When ScNiRh₄Ga₂ [P4/mmm, No. 123] is calculated with r²SCAN, the E_form is -0.73 eV atom⁻¹.
We ran r²SCAN on V₂Rh₆Ir [C2/m, No. 12] and found that its energy width ΔE of the hyperbolic window is 0.00 eV and its avg. Im ε_inter for λ from 800 to 2500 nm is 100.
When AgCuInGaSe₄ [I4̄, No. 82] is calculated with r2SCAN+rVV10, the silver 4d occupation number per atom is 9.8, the VBM-referenced center of mass of the occupied Ag 4d partial DOS is -3.63 eV, the copper 3d occupation number per atom is 9.8, the VBM-referenced center of mass of the occupied Cu 3d partial DOS is -1.67 eV, the indium 5s occupation number per atom is 1.0 and the VBM-referenced center of mass of the occupied In 5s partial DOS is -6.57 eV.
We ran r2SCAN+rVV10 on C₃₂H₁₆GeI₂N₈ [P1̄, No. 2] and found that its I NQCC (absolute value) is 817 MHz and its max. NQR freq. (I) is 245 MHz.
When C₄H₁₄F₄N₂O₂V [P1̄, No. 2] is calculated with r2SCAN+rVV10, the C24 is 3.5 GPa, the C25 is 6.7 GPa, the C26 is 11.2 GPa, the C34 is -0.2 GPa, the C35 is 12.1 GPa and the C36 is -0.4 GPa.
We ran r²SCAN on Sc₂HfRh₃ [Cmmm, No. 65] (remark: metallic, and in good metals electrons carry most of the heat) and found that its K/μ is 6.00, its compressional wave velocity is 4.46 km/s, its shear wave velocity is 1.65 km/s, its Debye-averaged speed of sound is 1.87 km/s, its T_D is 217 K and its theoretical minimum κ_L is 0.66 W/(m K).
We ran HSE06 on NiCrTe2 [P21/c] and found that its calculated VBM–CBM gap is 0.00 eV.
When CaCoSi [P4/nmm, No. 129] is calculated with r2SCAN+rVV10, the real part of the dielectric function at 633 nm is -3.7 and the Im(ε) at 633 nm is 12.
When BeInF3 [Pnma] is calculated with r²SCAN, the splitting of the top two valence bands is 0.06 eV.
When PbCd₂CoF₈ [P2/m, No. 10] is calculated with r2SCAN+U, the m_e* is 1.10 m0.
We ran r2SCAN+U+rVV10 on PbInTiI₆ [P1, No. 1] and found that its volume magnetization μ_0M is 0.033 T.
We ran r2SCAN+U on CaMn₄O₈ [C2/m, No. 12] and found that its Mn–O nearest-neighbor distance is 1.88 Å and its Ca–O nearest-neighbor distance is 2.38 Å.
We ran r²SCAN on CrCo2InC [P4/mmm] and found that its electronic DOS at the Fermi energy is 0.59 per eV per atom.
We ran r²SCAN on MnTh3N6 [Cmc21] and found that its calculated VBM–CBM gap is 0.00 eV.
When CsZnScF₆ [Imma, No. 74] is calculated with r²SCAN, the m_e* is 4.00 m0.
When FeSe2 [Cmce] is calculated with r2SCAN+rVV10, the iron 3d density of states at the Fermi energy per eV per iron atom is 1.04 and the selenium 4p density of states at the Fermi energy per eV per selenium atom is 0.37.